Calculated properties

Crystal & Space group & Case & Method & Remark & Result \\
\hline
Ti2CN & No. 141 & Ti-site Hf, ordered alloy & DFT (r2SCAN) & not checked against measurements & defect formation energy of dissolved Hf, chemical potentials fixed by bulk Hf and bulk Ti 0.29 eV \\
interstitial Ga in amorphous Ni55W45 & - & seeded in the largest open-volume sites and relaxed, site-averaged & PBEsol on r2SCAN geometries & not checked against measurements; a learned potential made the glass & solution energy relative to bulk Ga -0.42 eV \\
ZrN & No. 225 & Zr-site Ga & DFT (r2SCAN) & not checked against measurements & defect formation energy of dissolved Ga, chemical potentials fixed by bulk Ga and bulk Zr 4.60 eV \\
NbSi2 & No. 180 & Si-site Au & optB86b-vdW on r2SCAN geometries & not checked against measurements & defect formation energy of dissolved Au, chemical potentials fixed by bulk Au and bulk Si 1.58 eV \\